## Pb2ScTaO6 (Amm2)
MACE-MPA-0 (machine-learned potential) results
volume per atom: 14 A^3/atom

## HfTaNb2N4 (P2/m)
RPBE results
remark: doubtful: it includes the strain energy of another functional's geometry
formation enthalpy: -1.0 eV per atom

## Sr2HfSnO6 (I4/m)
DFT-PBEsol results
formation enthalpy: -2.9 eV per atom

## MgPbO2 (Amm2), -1.5% biaxial strain in the (010) plane
DFT-PBEsol results
electron effective mass: 0.40 m₀